Calculated properties

At the HSE06 ΔSCF on r2SCAN geometries level, a Ga atom (neighbours O at 1.82, 1.84, 1.85 and 1.86 Å; nearest metal Zn at 2.72 Å) in low-density non-crystalline InGaZnO₄ (mass density 5.53 g/cm³) (defect-free, quenched sample 2) (remark: not checked against measurements; a learned potential made the glass) shows a core-level Ga 2p binding-energy shift (relative to its element's mean in the defect-free film) of 0.02 eV.